| Compound | Symmetry | Functional | Remark | Energy of mixing from Ag and Co in the Fm-3m structure [meV/atom] |
|---|---|---|---|---|
| intermetallic Co$_{3}$Ag | Pm$\bar{3}$m, No. 221 | DFT-LDA | doubtful: it includes the strain energy of another functional's geometry | 359.8 |